Calculated properties

With harmonic transition-state theory on optB88-vdW//rev-vdW-DF2, we obtain for NH3(ads) → NH2(ads) + H(ads) on acetylacetonate-covered Mo(110) (2.3 ligands/nm²) (1.75 nm² cell, acac: acetylacetonate) (remark: the same calculation in rev-vdW-DF2 missed its lab check on clean surfaces' barriers; the layer has a lower arrangement that the search missed) a log10 k_fwd (s⁻¹) at 200 °C of 3.4, a log10 k_fwd (s⁻¹) at 300 °C of 5.1 and a log10 k_fwd (s⁻¹) at 400 °C of 6.3. With harmonic transition-state theory on RPBE//rev-vdW-DF2, we obtain for CH3CH2OH* → CH3CH2O* + H* on Ru(0001) with 1.9 nm⁻² of preadsorbed 1,3-cyclohexadiene (1.59 nm² cell, chd: 1,3-cyclohexadiene) (remark: the reactant is unbound in this method, so this means little) a log10 k_fwd (s⁻¹) at 200 °C of 7.6, a log10 k_fwd (s⁻¹) at 300 °C of 8.5 and a log10 k_fwd (s⁻¹) at 400 °C of 9.1. Calculations on AlH2(N(CH3)3)* → AlH2* + N(CH3)3* on the Al-terminated NiAl(100) surface with harmonic transition-state theory on r2SCAN+rVV10//rev-vdW-DF2 (remark: the same calculation in rev-vdW-DF2 missed its lab check on barriers; only an estimate, as no saddle converged) yield a log10 k_fwd (s⁻¹) at 200 °C of 2.5, a log10 k_fwd (s⁻¹) at 300 °C of 4.4, a log10 k_fwd (s⁻¹) at 400 °C of 5.8 and a base-10 logarithm of the per-site reverse rate constant in s⁻¹ at 300 °C and unit coverages of 5.2. Calculations on Rh(CH2CHCH2)2* dissociation into Rh(CH2CHCH2)* and CH2CHCH2* on Rh(100) with harmonic transition-state theory on optB88-vdW//rev-vdW-DF2 (remark: the same calculation in rev-vdW-DF2 missed its lab check on barriers) yield a log10 k_fwd (s⁻¹) at 200 °C of 10.5, a log10 k_fwd (s⁻¹) at 300 °C of 11.0, a log10 k_fwd (s⁻¹) at 400 °C of 11.3 and a base-10 logarithm of the per-site reverse rate constant in s⁻¹ at 300 °C and unit coverages of 9.3.